Mg on Si's site next to interstitial Li in α-quartz SiO2 in P3221 (net spin 1 μB at charge +2 and 2 μB at charge +1, in a metastable form at charge +1) was studied in DFT-HSE06 (remark: it has rearranged away from the named sites; the same atoms are lower as another defect; a lower electronic state was found; one vibration describes it poorly; such values missed their lab check), where its effective vibrational energy ħΩ of the charge +2 state along the +2/+1 configuration coordinate equals 60 meV, its Huang–Rhys factor S for relaxation in charge state +1 from the geometry of charge state +2 equals 310, its effective vibrational energy ħΩ of the charge +1 state along the +2/+1 configuration coordinate equals 14 meV and its PL band width W(0 K) for electron capture by the +2 state equals 1.06 eV.